Simulation summary

water molecule taken up intact or as two OH groups by a loosely packed amorphous InGaZnO4 network of density 5.53 g/cm³ by r²SCAN (remark: a learned potential made the glass; not checked against measurements, and a related check on crystals missed) => standard deviation over sites beside voids of the energy as two hydroxyls less that as the whole molecule 0.29 eV